DFT results

GGA-PBE predicts that ZrRuNiSi2 (space group I-4m2) has an out-of-plane (c-axis) ρλ product of 8.943 10⁻¹⁶ Ω m².
GGA-PBEsol gives Nb₂W₂CN (space group P4mm, no. 99) an out-of-plane (c-axis) ρλ product of 20.60 10⁻¹⁶ Ω m².
GGA-PBE gives RuNiGeSi (space group P4mm, no. 99) an out-of-plane (c-axis) ρλ product of 16.88 10⁻¹⁶ Ω m².
GGA-PBEsol gives LuRu₂Si₂ (space group I4/mmm, no. 139) (with the lattice vectors of LaRu₂Si₂) an out-of-plane (c-axis) ρλ product of 10.44 10⁻¹⁶ Ω m².
PBE+D3(BJ) gives 1T-TiTe₂ (space group P-3m1, no. 164) an out-of-plane (c-axis) ρλ product of 47.77 10⁻¹⁶ Ω m².
GGA-PBE predicts that Pt2Ga3 (space group P-3m1) has an out-of-plane (c-axis) ρλ product of 27.20 10⁻¹⁶ Ω m².
GGA-PBEsol gives Be₅Sc (space group P6/mmm, no. 191) an out-of-plane (c-axis) ρλ product of 11.48 10⁻¹⁶ Ω m².
GGA-PBE predicts that YRu₂P₂ (space group I4/mmm, no. 139) has an out-of-plane (c-axis) ρλ product of 11.74 10⁻¹⁶ Ω m².
GGA-PBEsol gives IrCuAl3 (space group P3m1) an out-of-plane (c-axis) ρλ product of 27.43 10⁻¹⁶ Ω m².
GGA-PBEsol predicts that YNi₂B₂Si (space group I4/mmm, no. 139) has an out-of-plane (c-axis) ρλ product of 13.09 10⁻¹⁶ Ω m².
GGA-PBE gives hcp Mg (space group P63/mmc) an out-of-plane (c-axis) ρλ product of 8.824 10⁻¹⁶ Ω m².
GGA-PBEsol gives NiCo₂Si₃ (space group P4/mmm, no. 123) an out-of-plane (c-axis) ρλ product of 14.78 10⁻¹⁶ Ω m².
DFT-LDA gives hcp Cd an out-of-plane (c-axis) ρλ product of 10.58 10⁻¹⁶ Ω m².
GGA-PBE gives Zr₂VCN₂ (space group P-3m1, no. 164) (remark: doubtful) an out-of-plane (c-axis) ρλ product of 19.14 10⁻¹⁶ Ω m².
GGA-PBE predicts that Al2Mo (space group P4/mmm) has an out-of-plane (c-axis) ρλ product of 16.15 10⁻¹⁶ Ω m².
GGA-PBE gives LaIrGe3 (space group I4mm) an out-of-plane (c-axis) ρλ product of 18.22 10⁻¹⁶ Ω m².
GGA-PBEsol predicts that Ta2Si (space group I4/mcm) has an out-of-plane (c-axis) ρλ product of 16.30 10⁻¹⁶ Ω m².
GGA-PBEsol predicts that Ti2NbCN2 (space group I4mm) has an out-of-plane (c-axis) ρλ product of 16.66 10⁻¹⁶ Ω m².
GGA-PBE predicts that Ta₂NbN₃ (space group P-6, no. 174) has an out-of-plane (c-axis) ρλ product of 36.77 10⁻¹⁶ Ω m².
GGA-PBE predicts that RhPtAl₂ (space group P4/mmm, no. 123) has an out-of-plane (c-axis) ρλ product of 24.05 10⁻¹⁶ Ω m².
r²SCAN predicts that hexagonal WC (space group P-6m2, no. 187) has an out-of-plane (c-axis) ρλ product of 29.85 10⁻¹⁶ Ω m².
PBE+D3(BJ) predicts that VSe2 (space group R-3m) (on the lattice of TaSe2) has an out-of-plane (c-axis) ρλ product of 328.8 10⁻¹⁶ Ω m².
GGA-PBE predicts that AlCu (space group P3m1) has an out-of-plane (c-axis) ρλ product of 15.03 10⁻¹⁶ Ω m².
rev-vdW-DF2 predicts that ZrMoTe₄ (space group P-6m2, no. 187) has an out-of-plane (c-axis) ρλ product of 378.8 10⁻¹⁶ Ω m².